With DLPNO-CCSD(T)/CBS//B3LYP-D4 plus ωB97M-V/SMD solvation, we obtain for the aqueous reaction step H$_{3}$PO$_{4}$ + Ga(OH)$_{2}$(OGaCl$_{2}$(H$_{2}$O))(H$_{2}$O) → P(O)(OH)$_{2}$(OGaCl$_{2}$(H$_{2}$O)) + Ga(OH)$_{3}$(H$_{2}$O) (undissociated molecules at 1 mol/L in pure water, no explicit solvent) (remark: checked against only a few measurements) a Δ$_{r}$G(25 °C) of 7.8 kJ mol⁻¹.
With RPBE//r²SCAN+rVV10, we obtain for the reaction Zr(NMe2)3* + F* + Ga(NMe2)3(g) → Zr(NMe2)4* + GaF(NMe2)2(g) at the added Zr atom (originally bonded to 6 F) on β-ZrF4(100) with one added ZrF4 unit (1.54 nm² cell) (remark: not checked against measurements; a state may be metastable) a ligand uptake energy (negative = exothermic) of 1.15 eV.
With LAK on r²SCAN geometries, we obtain for an In atom (bonded to 6 O; 3.25 Å from the defect) at an O vacancy holding one H (charge -1; as H on metal; the missing O was bonded to 2 In and 1 Ga; nearest metals Ga at 1.8 Å, In at 2.0 Å, In at 2.4 Å, In at 3.4 Å and In at 3.5 Å) in amorphous indium-gallium oxide (2:1 In:Ga) (remark: such values missed their lab check, which had only other elements; a learned potential made the glass; it may ionize in a larger cell; metals trap two of the electrons, and in HSE06 such forms are almost never as stable as charge +1; includes a lasting rearrangement of the glass) a QCC C_Q for In-115 of 51 MHz.
Calculations on an O vacancy with added Cl near the interface of amorphous HfO2 on monolayer WS2 (1.1 Å into the amorphous HfO2 from interface 1) with HSE06+D3(BJ) (remark: one site in one model; shallow levels aren't counted) yield a stable net charge for a Fermi energy anywhere between the band edges of the WS$_{2}$ monolayer of 1 e.
Calculations on ZnO in the flat-layer P6_3/mmc-type hexagonal structure (planarity imposed), with Li on 8.33% and Sc on 8.33% of cation sites (stress-free, one quasi-random Zn40Li4Sc4O48 cell) with DFT-r2SCAN (remark: the same calculation in HSE06 missed its lab check) yield a calculated E$_{g}$ (counting any defect levels) of 1.55 eV.
With r²SCAN on r²SCAN+rVV10 geometries, we obtain for a Co atom (in C2CoNO3; bonded to N and 2 C, and to O of the surface) of the adsorbed product of the step Co(CO)3(NO) → Co(CO)2(NO)* + CO on α-cristobalite SiO$_{2}$ (101) with silanol number α$_{OH}$ = 4.9 nm⁻² (single silanols) (coverage 0.61 per nm²) (remark: the product may have lower forms) a ground-state Bader charge of Co of 0.75 e, a Bader atomic charge q(Co) in the core-hole final state, hole charge counted of 0.66 e and a Bader electrons gained by the adsorbate upon core-hole creation (overestimates the charge transfer) of 0.10.
With r²SCAN+rVV10, we obtain for the reaction SiHCl3(g) → SiCl3* + H* (dissociative adsorption; SiCl3 goes to the Sn atom and H to the Ge atom) at neighbouring atoms of two dimers in one row (bare Ge and bare Sn) on clean germanium (001) surface with a 2×1 reconstruction (2.56 nm² cell) a d(Si–Sn) at the TS (bond formed) of 2.82 Å, a d(H–Ge) at the TS (bond formed) of 1.79 Å, a d(Si–H) at the TS (bond cleaved) of 1.71 Å and a lower bound on the TS imaginary frequency of 55 cm^-1.
With PBE0-D3(BJ)/SMD//B3LYP-D4, we obtain for the Si–O bond-breaking reaction between the F⁻ ion and Si(OH)$_{2}$F-OH under aqueous conditions (3 further explicit waters, etchant at 1 mol/L, associative path) (remark: this method missed its lab check) a log10(k$_{Eyring}$/s⁻¹) per bond at 25 °C with 1 mol/L etchant of -0.3.
With r²SCAN+rVV10, we obtain for a surface Al atom (bonded to 5 O, and to N of the adsorbate; 1.6 Å below the adsorbate-free surface's top heavy atom) beside intact adsorbed pyridine on hydroxylated α-Al$_{2}$O$_{3}$(1$\bar{1}$02) surface with 4.1 terminal and 4.1 bridging OH groups per nm² (coverage 0.82 per nm²) a shortest Al–O bond of 1.79 Å, a longest Al-O bond distance of 2.03 Å and a surface–adsorbate Al–N bond length of 2.03 Å.
Calculations on a Ga vacancy near the interface of Al2O3 on As-terminated In0.5Ga0.5As(001) (2.4 Å into the In0.5Ga0.5As from interface 2, the lower As-terminated (001) face of In0.5Ga0.5As against Al2O3, at a site bonded to 4 As) with TASK (remark: one site in one model; the defect moves or rebonds away from this site; not converged with the cell's size; the same calculation in HSE06 missed its lab check) yield a defect effective U parameter centered on charge state +2 of -1.87 eV, a defect effective U parameter centered on charge state +1 of 2.38 eV, a defect effective U parameter centered on charge state 0 of -0.51 eV, a defect effective U parameter centered on charge state -1 of 0.71 eV and a defect effective U parameter centered on charge state -2 of -0.78 eV.
With r²SCAN+rVV10, we obtain for the reaction N-Si(SiCl3)Cl2* + NH2 → N-Si(SiCl3)Cl(NH2)* + Cl (ligand's substitution by a radical; following N-H* + Si2Cl6 → N-Si(SiCl3)Cl2* + HCl; the grafted Si is bonded to one NH of the surface; SiCl3 = trichlorosilyl) on β-Si3N4(0001) with 6.0 NH2 and 6.0 NH per nm² (1.50 nm² cell) an E$_{HOMO}$ (slab, vs. vacuum, before reaction) of -4.96 eV, a pre-reaction slab LUMO (vs. vacuum) of -1.58 eV, an outward dipole moment of the cell at the transition state relative to the unreacted surface of -0.13 e Å and a Hirshfeld (stockholder) charge of the reacting Si atom in the transition structure of 0.33 e.
With HSE06 on r²SCAN geometries, we obtain for an O atom (bonded to 1 In and 2 Ga; 2.90 Å from the defect) at an O vacancy (charge +2; the missing O was bonded to 1 In and 2 Ga; nearest metals Ga at 1.7 Å, In at 2.3 Å, Ga at 2.9 Å, Ga at 3.0 Å and In at 3.5 Å) in amorphous phase of In-Ga-Zn-O with 3:2:1 cation stoichiometry (remark: such values missed their lab check; a learned potential made the glass) a ¹⁷O quadrupole coupling C_Q (eQV_zz/h) of 5.29 MHz.